## aqueous cleavage of the Al-O bond of [Al(OH)(H2O)4-OH2]²⁺ by water, 3 further explicit waters, in pure water, water exchange
PBE0-D3(BJ)/SMD//B3LYP-D4 results
remark: this method missed its lab check; the change with temperature is unreliable; continuum solvation is poor at so high a charge; ωB97M-V's barriers on metals are below measured ones
log10 of the Eyring rate per bond in s⁻¹ (80 °C, in pure water): 8.2
log10 of the Eyring rate per bond in s⁻¹ (160 °C, in pure water): 9.3

## Si-H bond oxidation by aqueous HO2⁻ (SiGe cluster model SiH(GeH3)F-H), 3 further explicit waters, etchant at 1 mol/L, multistep oxidation
PBE0-D3(BJ)/SMD//B3LYP-D4 results
remark: this method missed its lab check; the change with temperature is unreliable
log10 of the Eyring rate per bond in s⁻¹ (80 °C, 1 mol/L of etchant): 4.7